Simulation summary

Formula	Space group	Case	Functional	Binding energy of one added Ne atom [eV]	Volume that one added Ne atom takes up [Å³]	Change of the cell's net moment with one Ne atom added [μB]
Ti5NbC4	C2/m	interstitial Ne	DFT-r2SCAN	-3.90	8.7	0.77
Zr$_{3}$TiN$_{4}$	R-3m	Ne interstitial	DFT-r2SCAN	-7.03	17.5	0.00
Ni$_{3}$B	Pnma	Ne interstitial	DFT-r2SCAN	-6.91	15.9	0.00
modified spinel Mg$_{2}$SiO$_{4}$	-	Ne interstitial	DFT-r2SCAN	-3.97	11.9	0.00